Relaxed structures from a DFT study of Be on Si's site next to Mg on Si's site in SiC (P63mc)

They can include metastable forms and reference structures, such as a clean host or a free molecule. Learned potentials proposed many of the starting structures, and made any amorphous part.

A periodic cell (BeC200MgSi198, charge -1, net moment 1 μB), relaxed in HSEsol:
400
Lattice="15.3109 0 0 -7.6554 13.2596 0 0 0 20.0429" pbc="T T T"
Si -1.533 2.654 -0.001
Si 1.528 2.654 -0.002
Si 4.592 2.651 -0.001
Si 7.653 2.651 -0.002
Si 10.717 2.653 -0.002
Si -3.063 5.305 0
Si -0.001 5.305 0.001
Si 3.061 5.303 0.001
Si -1.531 7.956 0
Si 1.531 7.955 0.001
Si 4.592 7.955 0
Si 7.655 7.955 -0.001
Si 6.123 10.608 -0.002
C 3.047 0.006 1.859
C 9.184 -0.001 1.875
C 12.249 0.002 1.872
C 15.304 0.003 1.875
C 4.591 2.65 1.878
C 1.526 2.655 1.877
C 7.651 2.652 1.876
C 10.716 2.654 1.876
C 13.777 2.655 1.879
C -3.063 5.306 1.879
C -0.002 5.306 1.88
C 3.062 5.303 1.88
C 6.12 5.305 1.873
C 9.188 5.307 1.873
C -4.594 7.956 1.875
C -1.531 7.958 1.879
C 1.531 7.955 1.879
C 4.593 7.954 1.878
C 7.655 7.956 1.877
C -3.065 10.603 1.863
C 0.001 10.606 1.874
C 3.062 10.603 1.872
C 6.123 10.608 1.877
C 9.183 10.609 1.873
C -1.535 13.257 1.868
Si -0.004 1.77 2.506
Si 3.057 1.77 2.501
Si 6.121 1.762 2.506
Si 9.185 1.77 2.501
Si 12.246 1.769 2.505
Si -1.533 4.423 2.508
Si 1.529 4.422 2.507
Si 4.593 4.417 2.508
Si 7.654 4.425 2.496
Si 10.716 4.422 2.506
Si -3.062 7.076 2.507
Si -0.001 7.075 2.509
Si 3.062 7.071 2.508
Si 6.124 7.07 2.506
Si 9.188 7.073 2.506
Si -4.596 9.725 2.497
Si -1.53 9.728 2.507
Si 1.53 9.723 2.51
Si 4.593 9.722 2.505
Si 7.654 9.724 2.504
Si -6.132 12.377 2.497
Si -3.081 12.376 2.465
Si -0.004 12.37 2.503
Si 3.065 12.371 2.49
Si 6.121 12.376 2.503
C -3.111 12.372 4.323
C 6.118 1.749 4.394
C -0.006 1.771 4.391
C 3.053 1.77 4.386
C 9.186 1.769 4.381
C 12.246 1.769 4.39
C -1.533 4.424 4.392
C 1.528 4.424 4.392
C 4.595 4.412 4.393
C 7.656 4.429 4.366
C 10.718 4.421 4.391
C -3.06 7.079 4.391
C -0.001 7.079 4.393
C 3.064 7.068 4.392
C 6.126 7.07 4.39
C 9.192 7.077 4.391
C -4.598 9.728 4.379
C -1.532 9.736 4.389
C 1.531 9.723 4.388
C 4.596 9.72 4.388
C 7.654 9.724 4.389
C -6.142 12.377 4.381
C -0.009 12.37 4.386
C 3.075 12.364 4.367
C 6.119 12.375 4.387
Si 3.039 0.002 4.997
Si 12.246 0 5.008
Si 15.3 0.003 5.009
Si 4.592 2.639 5.014
Si 1.525 2.657 5.012
Si 7.651 2.658 5.007
Si 10.713 2.651 5.012
Si 13.775 2.656 5.013
Si -3.063 5.311 5.012
Si -0.002 5.312 5.013
Si 3.065 5.3 5.013
Si 6.128 5.299 5.011
Si 9.185 5.306 5.01
Si -4.587 7.968 5.009
Si -1.53 7.971 5.014
Si 1.534 7.959 5.017
Si 4.596 7.952 5.011
Si 7.658 7.955 5.011
Si -6.127 10.611 5.008
Si -3.063 10.634 4.982
Si 3.061 10.601 5.01
Si 6.123 10.607 5.01
Si -1.577 13.211 4.972
Si 1.533 13.254 4.969
Si 0 10.609 5.057
C 7.653 2.753 6.825
C -3.102 10.7 6.836
C -1.858 12.952 6.789
C 1.736 13.132 6.801
C 2.986 0.014 6.877
C 15.292 0.005 6.888
C 4.595 2.623 6.892
C -1.535 2.661 6.892
C 1.519 2.664 6.891
C 10.719 2.656 6.891
C -3.058 5.317 6.89
C -0.003 5.315 6.891
C 3.067 5.293 6.892
C 6.12 5.308 6.89
C 9.201 5.326 6.889
C 1.542 7.942 6.895
C -4.568 8.003 6.888
C -1.52 7.977 6.891
C 4.602 7.952 6.89
C 7.663 7.958 6.89
C 0.031 10.589 6.9
C 3.093 10.591 6.888
C 6.129 10.607 6.89
C 9.179 10.616 6.888
C 4.611 13.258 6.888
Si 4.534 0.84 7.527
Mg 7.564 0.753 7.532
Si 1.495 0.902 7.52
Si 10.74 0.894 7.532
Si 13.778 0.894 7.522
Si -0.006 3.55 7.519
Si 3.066 3.525 7.52
Si 6.135 3.521 7.512
Si 9.172 3.53 7.513
Si 12.244 3.547 7.519
Si -1.53 6.209 7.519
Si 1.537 6.185 7.519
Si 4.595 6.183 7.519
Si 7.658 6.187 7.516
Si 10.732 6.213 7.519
Si 3.068 8.826 7.521
Si 6.13 8.839 7.517
Si -3.01 8.908 7.527
Si 0.017 8.866 7.52
Si 9.193 8.853 7.517
Si 1.523 11.434 7.535
Si -4.609 11.527 7.521
Si 4.6 11.49 7.522
Si 7.651 11.498 7.519
Be -1.354 11.487 7.64
C 1.525 0.888 9.405
C 4.593 0.873 9.407
C 10.716 0.882 9.411
C 13.777 0.888 9.406
C -0.002 3.54 9.404
C 3.064 3.532 9.405
C 6.129 3.528 9.402
C 9.182 3.533 9.402
C 12.246 3.541 9.404
C -1.53 6.195 9.404
C 1.536 6.185 9.405
C 4.597 6.184 9.404
C 7.657 6.188 9.401
C 10.72 6.197 9.402
C 0.01 8.838 9.409
C 3.069 8.836 9.406
C 6.128 8.84 9.403
C 9.189 8.845 9.401
C -3.054 8.857 9.402
C -4.593 11.498 9.403
C -1.517 11.485 9.44
C 1.541 11.485 9.416
C 4.597 11.492 9.406
C 7.656 11.495 9.404
C 7.654 0.863 9.574
Si -0.003 0.003 10.024
Si 3.064 0 10.025
Si 12.245 0 10.026
Si 4.601 2.64 10.018
Si 7.656 2.621 10.035
Si -1.534 2.657 10.022
Si 1.53 2.654 10.023
Si 10.711 2.652 10.02
Si -3.061 5.31 10.02
Si 0.001 5.309 10.021
Si 3.066 5.3 10.021
Si 6.129 5.293 10.018
Si 9.187 5.3 10.017
Si -4.584 7.968 10.015
Si -1.523 7.968 10.02
Si 1.533 7.957 10.023
Si 4.597 7.952 10.022
Si 7.66 7.955 10.019
Si -6.118 10.613 10.021
Si -3.029 10.635 10.014
Si -0.016 10.618 10.023
Si 3.063 10.607 10.027
Si 6.126 10.608 10.022
Si -1.518 13.228 10.045
Si 1.515 13.257 10.048
C -0.001 0.001 11.904
C 3.058 0 11.907
C 4.595 2.649 11.902
C -1.532 2.654 11.903
C 1.531 2.653 11.903
C 7.657 2.665 11.925
C 10.717 2.652 11.903
C -3.062 5.306 11.901
C 0.001 5.306 11.902
C 3.065 5.302 11.902
C 6.127 5.303 11.902
C 9.189 5.306 11.901
C -4.591 7.959 11.898
C -1.53 7.959 11.902
C 1.536 7.954 11.905
C 4.598 7.953 11.903
C 7.658 7.956 11.9
C -6.124 10.609 11.902
C -3.069 10.608 11.909
C 0.011 10.603 11.917
C 3.07 10.603 11.909
C 6.127 10.607 11.903
C 1.55 13.247 11.934
C -1.547 13.254 11.94
C 4.596 13.258 11.907
Si 0 1.769 12.527
Si 3.065 1.767 12.527
Si 6.128 1.763 12.533
Si 9.184 1.763 12.532
Si 12.247 1.767 12.527
Si -1.531 4.422 12.526
Si 1.532 4.421 12.526
Si 4.597 4.416 12.525
Si 7.658 4.421 12.534
Si 10.717 4.42 12.526
Si -3.06 7.076 12.524
Si 0.001 7.076 12.526
Si 3.065 7.07 12.527
Si 6.127 7.069 12.525
Si 9.191 7.072 12.523
Si -4.59 9.726 12.527
Si -1.529 9.731 12.526
Si 1.534 9.724 12.532
Si 4.596 9.721 12.529
Si 7.658 9.723 12.526
Si -6.124 12.376 12.528
Si -3.065 12.372 12.541
Si -0.001 12.374 12.534
Si 3.068 12.37 12.542
Si 6.125 12.375 12.528
C 0 1.769 14.413
C 3.062 1.768 14.415
C 6.124 1.77 14.423
C 9.188 1.768 14.421
C 12.249 1.767 14.415
C -1.531 4.421 14.413
C 1.531 4.421 14.413
C 4.595 4.42 14.414
C 7.657 4.425 14.421
C 10.718 4.42 14.414
C -3.062 7.073 14.412
C 0.001 7.073 14.414
C 3.064 7.07 14.414
C 6.126 7.071 14.413
C 9.188 7.072 14.411
C -4.595 9.722 14.415
C -1.532 9.724 14.417
C 1.536 9.721 14.42
C 4.596 9.721 14.416
C 7.656 9.723 14.413
C -6.126 12.375 14.415
C -3.069 12.373 14.427
C 0.001 12.374 14.424
C 3.069 12.371 14.427
C 6.125 12.375 14.415
Si -0.001 0 15.03
Si 3.06 0 15.034
Si 6.123 -0.001 15.032
Si 12.25 -0.001 15.035
Si -1.532 2.653 15.03
Si 1.531 2.653 15.03
Si 4.594 2.652 15.032
Si 7.656 2.653 15.032
Si 10.717 2.652 15.032
Si -3.062 5.305 15.03
Si 0 5.305 15.03
Si 3.064 5.303 15.03
Si 6.125 5.304 15.033
Si 9.188 5.305 15.032
Si -4.593 7.956 15.03
Si -1.531 7.958 15.03
Si 1.533 7.955 15.032
Si 4.595 7.954 15.031
Si 7.657 7.955 15.029
Si -6.124 10.607 15.03
Si -3.064 10.606 15.033
Si 0.001 10.607 15.032
Si 3.065 10.604 15.037
Si 6.126 10.606 15.031
Si 1.533 13.258 15.033
C -0.002 0.001 16.91
C 3.059 0.002 16.913
C 6.123 0 16.913
C 9.187 0 16.914
C 12.25 0.001 16.914
C -1.532 2.653 16.911
C 1.53 2.654 16.91
C 4.591 2.653 16.913
C 7.655 2.653 16.914
C 10.718 2.653 16.913
C -3.062 5.304 16.911
C 0 5.304 16.911
C 3.062 5.303 16.911
C 6.123 5.304 16.913
C 9.187 5.305 16.913
C -4.594 7.955 16.91
C -1.531 7.955 16.911
C 1.531 7.954 16.913
C 4.594 7.955 16.912
C 7.655 7.955 16.91
C -3.063 10.606 16.913
C 0.001 10.606 16.913
C 3.063 10.605 16.916
C 6.124 10.607 16.911
C 9.185 10.608 16.911
Si 1.528 0.886 17.535
Si 4.592 0.884 17.536
Si 7.655 0.884 17.536
Si 10.717 0.885 17.538
Si 13.779 0.886 17.537
Si -0.001 3.537 17.537
Si 3.061 3.536 17.538
Si 6.124 3.535 17.537
Si 9.186 3.536 17.538
Si 12.248 3.537 17.537
Si -1.531 6.188 17.537
Si 1.531 6.187 17.538
Si 4.592 6.187 17.538
Si 7.655 6.188 17.537
Si 10.718 6.188 17.537
Si -3.062 8.838 17.535
Si 0 8.839 17.538
Si 3.062 8.838 17.538
Si 6.124 8.839 17.537
Si 9.186 8.839 17.536
Si -4.594 11.492 17.535
Si -1.531 11.491 17.535
Si 1.531 11.491 17.538
Si 4.593 11.492 17.538
Si 7.655 11.492 17.536
C 1.524 0.888 19.417
C 4.591 0.884 19.42
C 7.655 0.884 19.42
C 10.716 0.885 19.423
C 13.778 0.887 19.421
C -0.002 3.538 19.423
C 3.06 3.536 19.424
C 6.122 3.536 19.422
C 9.185 3.536 19.423
C 12.248 3.538 19.423
C -1.532 6.188 19.423
C 1.53 6.187 19.424
C 4.591 6.188 19.422
C 7.654 6.188 19.422
C 10.718 6.188 19.421
C -3.063 8.837 19.419
C 0 8.838 19.423
C 3.062 8.837 19.423
C 6.124 8.839 19.423
C 9.186 8.84 19.421
C -4.596 11.492 19.418
C -1.531 11.49 19.419
C 1.531 11.491 19.422
C 4.593 11.492 19.422
C 7.653 11.493 19.421
Si 3.055 0.003 20.03
Si 6.124 0 20.035
Si 9.185 0 20.04
Si 12.248 0.002 20.038
Si 15.307 0.002 20.039
Si 6.122 5.304 20.04
Si 9.187 5.305 20.04
Si -4.593 7.955 20.04
Si -3.063 10.604 20.032
Si 0 10.607 20.04
Si 3.061 10.606 20.039
Si 9.185 10.608 20.038

A periodic cell (BeC200MgSi198, charge -2), relaxed in HSEsol:
400
Lattice="15.3109 0 0 -7.6554 13.2596 0 0 0 20.0429" pbc="T T T"
Si 6.123 0.001 -0.002
Si -1.531 2.652 -0.002
Si 1.53 2.652 0
Si 4.592 2.653 -0.001
Si 7.652 2.654 0
Si 10.716 2.653 -0.002
Si -3.062 5.302 0.001
Si -0.001 5.303 0.001
Si 3.062 5.305 0.001
Si 6.123 5.305 0
Si 9.185 5.304 0.001
Si -4.593 7.955 -0.001
Si -1.53 7.955 -0.001
Si 1.531 7.956 0
Si 4.593 7.955 -0.001
Si 0.001 10.608 -0.002
C 6.123 0 1.877
C 9.182 0 1.872
C 12.246 -0.001 1.874
C -1.531 2.65 1.875
C 1.53 2.65 1.879
C 4.593 2.652 1.878
C 7.652 2.653 1.878
C 10.715 2.652 1.875
C -3.061 5.301 1.881
C -0.001 5.302 1.882
C 3.062 5.303 1.88
C 6.123 5.304 1.879
C 9.185 5.304 1.879
C -4.592 7.954 1.877
C -1.53 7.955 1.877
C 1.531 7.955 1.879
C 4.593 7.954 1.878
C 7.656 7.954 1.877
C -6.121 10.604 1.874
C -3.06 10.606 1.877
C 0 10.607 1.877
C 3.061 10.605 1.873
C 6.125 10.604 1.875
C -7.655 13.258 1.875
C -4.592 13.258 1.874
Si -0.003 1.766 2.508
Si 3.062 1.766 2.505
Si 6.123 1.767 2.507
Si 9.183 1.767 2.503
Si 12.248 1.77 2.503
Si -1.531 4.413 2.514
Si 1.531 4.418 2.509
Si 4.592 4.419 2.508
Si 7.655 4.419 2.509
Si 10.717 4.419 2.508
Si -3.06 7.07 2.506
Si 0.001 7.07 2.508
Si 3.062 7.071 2.509
Si 6.125 7.071 2.507
Si 9.188 7.07 2.507
Si -4.59 9.721 2.504
Si -1.529 9.722 2.507
Si 1.531 9.723 2.506
Si 4.593 9.723 2.504
Si 7.658 9.721 2.502
Si -6.122 12.373 2.5
Si -3.062 12.374 2.506
Si -0.002 12.375 2.506
Si 3.056 12.374 2.496
Si 6.123 12.374 2.498
C -0.003 1.762 4.39
C 3.063 1.763 4.385
C 6.122 1.767 4.389
C 9.18 1.766 4.381
C 12.245 1.769 4.38
C -1.53 4.407 4.4
C 1.532 4.416 4.39
C 4.593 4.419 4.392
C 7.654 4.42 4.392
C 10.716 4.419 4.387
C -3.058 7.07 4.386
C 0.003 7.07 4.39
C 3.063 7.07 4.392
C 6.126 7.071 4.391
C 9.189 7.07 4.39
C -4.587 9.719 4.386
C -1.527 9.722 4.39
C 1.533 9.722 4.39
C 4.594 9.723 4.387
C 7.662 9.72 4.382
C -6.119 12.368 4.379
C -3.062 12.373 4.389
C -0.004 12.375 4.388
C 3.05 12.372 4.371
C 6.121 12.373 4.376
Si 6.123 -0.001 5.013
Si 9.183 0.002 5.012
Si 12.232 0 4.981
Si 1.531 2.645 5.01
Si 4.591 2.649 5.013
Si 10.711 2.647 5.011
Si 13.774 2.635 5.039
Si 7.654 2.65 5.014
Si -3.061 5.3 5.013
Si -0.001 5.3 5.016
Si 3.06 5.3 5.016
Si 6.124 5.303 5.015
Si 9.189 5.301 5.017
Si -4.587 7.951 5.012
Si -1.528 7.953 5.014
Si 1.533 7.955 5.016
Si 4.594 7.956 5.012
Si 7.659 7.954 5.011
Si -6.117 10.602 5.005
Si -3.058 10.605 5.011
Si 0.003 10.609 5.013
Si 3.063 10.612 5.007
Si 6.131 10.607 4.999
Si 7.659 13.25 4.997
Si -4.594 13.256 5.01
C 4.556 13.25 6.83
C 6.119 0 6.889
C 9.18 0.003 6.883
C 1.534 2.639 6.874
C 10.702 2.644 6.868
C 13.769 2.619 6.935
C 4.589 2.65 6.888
C 7.648 2.653 6.888
C -3.059 5.305 6.875
C -0.001 5.301 6.88
C 3.06 5.301 6.893
C 6.122 5.305 6.892
C 9.187 5.303 6.892
C -4.585 7.951 6.887
C -1.524 7.954 6.89
C 1.538 7.959 6.893
C 4.596 7.959 6.889
C 7.66 7.955 6.888
C -6.109 10.596 6.88
C -3.054 10.604 6.888
C 0.007 10.61 6.891
C 3.07 10.616 6.885
C 6.14 10.604 6.87
C 7.664 13.236 6.86
C -4.597 13.254 6.888
Si 13.751 0.792 7.491
Si 1.517 0.878 7.51
Si 4.587 0.883 7.518
Si 7.652 0.886 7.523
Si 0.011 3.528 7.538
Si 3.054 3.529 7.525
Si 6.12 3.535 7.521
Si 9.185 3.531 7.529
Si 12.212 3.536 7.54
Si -1.531 6.177 7.519
Si 1.526 6.187 7.525
Si 4.589 6.19 7.52
Si 7.658 6.187 7.52
Si 10.725 6.181 7.526
Si -3.055 8.835 7.519
Si 0.005 8.842 7.52
Si 6.13 8.844 7.514
Si 9.198 8.832 7.517
Si 3.071 8.856 7.518
Si -4.585 11.487 7.516
Si -1.525 11.493 7.518
Si 1.539 11.506 7.518
Si 4.617 11.512 7.484
Si 7.674 11.477 7.508
Si 10.711 0.889 7.55
C 13.638 0.392 9.316
C 0.123 3.591 9.347
C 12.069 3.618 9.337
C 4.718 11.564 9.344
C 1.493 0.873 9.396
C 4.574 0.884 9.403
C 7.625 0.891 9.405
C 10.666 0.919 9.396
C 3.079 3.53 9.407
C 6.108 3.543 9.403
C 9.131 3.551 9.408
C -1.533 6.186 9.401
C 1.544 6.225 9.406
C 4.588 6.202 9.404
C 7.647 6.198 9.403
C 10.706 6.215 9.407
C -3.053 8.842 9.403
C 6.133 8.847 9.399
C 9.2 8.83 9.401
C 0.008 8.853 9.403
C 3.096 8.91 9.402
C 7.72 11.43 9.393
C -4.574 11.487 9.401
C -1.521 11.496 9.402
C 1.543 11.521 9.401
Si 6.112 0.005 10.022
Si 9.195 0.043 10.018
Mg 13.703 2.552 10.001
Si 1.519 2.662 10.014
Si 4.59 2.655 10.023
Si 7.634 2.66 10.022
Si 10.687 2.661 10.006
Si 0.002 5.285 10.013
Si 3.056 5.306 10.018
Si 6.118 5.311 10.019
Si 9.183 5.308 10.019
Si 12.229 5.284 10.009
Si -1.522 7.948 10.018
Si -4.586 7.955 10.023
Si 1.55 7.992 10.022
Si 4.6 7.976 10.02
Si 7.662 7.96 10.02
Si -6.085 10.583 10.025
Si -3.046 10.607 10.021
Si 0.018 10.622 10.02
Si 6.168 10.622 10.019
Si 3.104 10.717 10.029
Si 7.637 13.18 10.033
Si -4.614 13.258 10.02
Be 12.118 0.182 10.161
C 3.055 0 11.901
C 6.116 0.003 11.904
C 9.175 0.012 11.907
C 1.526 2.648 11.904
C 4.589 2.653 11.905
C 7.644 2.657 11.906
C 10.706 2.661 11.908
C -3.062 5.303 11.902
C -0.002 5.304 11.902
C 3.059 5.308 11.902
C 6.12 5.31 11.901
C 9.183 5.311 11.903
C -4.588 7.959 11.905
C -1.526 7.958 11.9
C 1.538 7.971 11.901
C 4.595 7.967 11.9
C 7.657 7.963 11.901
C -6.113 10.605 11.905
C -3.056 10.609 11.902
C 0.005 10.617 11.901
C 3.074 10.638 11.901
C 6.131 10.62 11.897
C 7.65 13.252 11.907
C 12.227 0.02 11.952
C 13.771 2.637 12.078
Si -0.024 1.773 12.542
Si 3.051 1.772 12.525
Si 6.12 1.772 12.528
Si 9.188 1.779 12.525
Si -1.535 4.392 12.534
Si 1.521 4.415 12.522
Si 4.588 4.423 12.524
Si 7.654 4.424 12.524
Si 10.721 4.416 12.523
Si -3.057 7.062 12.523
Si 0.004 7.068 12.519
Si 3.063 7.077 12.522
Si 6.124 7.079 12.523
Si 9.189 7.074 12.525
Si -4.586 9.722 12.531
Si -1.524 9.725 12.523
Si 1.543 9.741 12.519
Si 4.599 9.742 12.519
Si 7.656 9.734 12.525
Si -6.135 12.377 12.529
Si -3.067 12.379 12.525
Si 0.002 12.388 12.524
Si 3.077 12.416 12.532
Si 6.085 12.406 12.515
Si 12.247 1.764 12.552
C 0.017 1.756 14.441
C 3.063 1.768 14.415
C 6.121 1.771 14.417
C 9.179 1.773 14.42
C -1.531 4.442 14.435
C 1.529 4.42 14.416
C 4.592 4.423 14.413
C 7.653 4.425 14.414
C 10.716 4.425 14.419
C -3.061 7.076 14.414
C 0.004 7.077 14.411
C 3.063 7.075 14.411
C 6.124 7.076 14.412
C 9.186 7.076 14.414
C -4.591 9.725 14.417
C -1.529 9.726 14.412
C 1.534 9.729 14.41
C 4.593 9.731 14.411
C 7.656 9.727 14.413
C -6.124 12.373 14.417
C -3.065 12.377 14.414
C -0.006 12.379 14.415
C 3.047 12.376 14.43
C 6.124 12.379 14.421
C 12.225 1.771 14.457
Si 3.059 0.002 15.029
Si 6.122 0.002 15.029
Si 9.183 0.005 15.033
Si 12.24 0.006 15.032
Si 15.309 -0.001 15.037
Si 1.529 2.649 15.036
Si 4.59 2.654 15.029
Si 7.654 2.655 15.03
Si 10.712 2.655 15.042
Si 13.775 2.653 15.014
Si -3.061 5.307 15.034
Si -0.003 5.308 15.033
Si 3.058 5.305 15.027
Si 6.123 5.307 15.028
Si 9.188 5.306 15.029
Si -4.591 7.956 15.029
Si -1.529 7.956 15.026
Si 1.532 7.961 15.025
Si 4.593 7.963 15.026
Si 7.656 7.96 15.028
Si -6.124 10.609 15.03
Si -3.06 10.609 15.029
Si 0.002 10.612 15.026
Si 3.061 10.617 15.03
Si 6.124 10.619 15.028
C 3.061 0.001 16.912
C 6.122 0.002 16.912
C 9.182 0.004 16.917
C -1.53 2.655 16.913
C 1.534 2.655 16.92
C 4.591 2.655 16.913
C 7.651 2.656 16.914
C 10.709 2.658 16.925
C -3.066 5.307 16.919
C 0.003 5.308 16.918
C 3.062 5.307 16.912
C 6.122 5.307 16.911
C 9.184 5.307 16.914
C -4.593 7.956 16.913
C -1.53 7.957 16.911
C 1.532 7.958 16.91
C 4.593 7.958 16.909
C 7.654 7.957 16.911
C -6.125 10.607 16.913
C -3.061 10.609 16.911
C 0 10.609 16.91
C 3.062 10.607 16.914
C 6.124 10.607 16.913
C 4.591 13.258 16.921
C 7.655 13.256 16.921
Si 1.529 0.886 17.538
Si 4.591 0.886 17.536
Si 7.653 0.888 17.537
Si 10.717 0.887 17.538
Si 13.778 0.887 17.535
Si -0.002 3.537 17.536
Si 3.061 3.539 17.539
Si 6.122 3.539 17.536
Si 9.183 3.539 17.541
Si 12.249 3.536 17.536
Si -1.531 6.187 17.537
Si 1.531 6.19 17.538
Si 4.592 6.19 17.535
Si 7.654 6.19 17.536
Si 10.716 6.188 17.539
Si -3.061 8.84 17.535
Si 0.001 8.841 17.534
Si 3.062 8.841 17.535
Si 6.123 8.842 17.535
Si 9.187 8.84 17.535
Si -4.594 11.493 17.535
Si -1.53 11.493 17.535
Si 1.531 11.494 17.535
Si 4.593 11.494 17.538
Si 7.654 11.492 17.539
C 1.532 0.884 19.424
C 4.592 0.885 19.422
C 7.652 0.886 19.423
C 10.715 0.885 19.424
C 13.779 0.884 19.424
C 0 3.537 19.425
C 3.062 3.538 19.426
C 6.122 3.538 19.423
C 9.182 3.538 19.427
C 12.248 3.536 19.425
C -1.531 6.188 19.425
C 1.531 6.189 19.426
C 4.592 6.189 19.423
C 7.654 6.188 19.423
C 10.716 6.187 19.426
C -3.062 8.839 19.422
C 0.001 8.84 19.422
C 3.062 8.838 19.422
C 6.124 8.838 19.422
C 9.186 8.838 19.422
C -4.593 11.491 19.421
C -1.531 11.492 19.422
C 1.53 11.492 19.422
C 4.593 11.49 19.424
C 7.656 11.489 19.425
Si -0.001 0 20.04
Si 3.062 0 20.04
Si 9.184 0.001 20.038
Si 12.248 0.001 20.039
Si 7.655 7.955 20.041
Si -6.124 10.606 20.039
Si -3.061 10.607 20.04
Si 3.062 10.607 20.039
Si 6.124 10.606 20.04
